First-principles data

| crystal | case | functional | result |
|---|---|---|---|
| the second transition state in the aqueous cleavage of the Ge-Ge bond of Ge(GeH3)(OH)2-GeH3 (a cluster model of germanium) by HF2⁻ | 4 further explicit waters, etchant at 1 mol/L, associative path; at this point: Ge-Ge breaks and H transfer | ωB97M-V/SMD//B3LYP-D4 | Wiberg bond order between the central Ge and the leaving Ge 0.12; IAO charge on the central Ge atom 1.35 e; IAO partial charge of the leaving germanium atom -0.37 e |
| the first transition state in the aqueous cleavage of the Ge-Ge bond of Ge(OH)3-GeH3 (a cluster model of germanium) by acid hydrolysis with H3O⁺ | 3 further explicit waters, etchant at 1 mol/L, associative path; at this point: Ge-O forms and H transfer | ωB97M-V/SMD//B3LYP-D4 | Wiberg bond order between the central Ge and the leaving Ge 0.91; IAO charge on the central Ge atom 1.32 e; IAO partial charge of the leaving germanium atom 0.33 e; Wiberg bond order (WBO) of the forming germanium–oxygen bond 0.13 |
| transition state in the aqueous cleavage of the Ge-Ge bond of GeH(GeH3)(OH)-GeH3 (a cluster model of germanium) by acid hydrolysis with H3O⁺ | 3 further explicit waters, etchant at 1 mol/L, direct path with no adduct; at this point: Ge-O forms, Ge-Ge breaks and H transfer | ωB97M-V/SMD//B3LYP-D4 | Wiberg bond order between the central Ge and the leaving Ge 0.12; IAO charge on the central Ge atom 0.97 e; IAO partial charge of the leaving germanium atom -0.33 e; Wiberg bond order (WBO) of the forming germanium–oxygen bond 0.63 |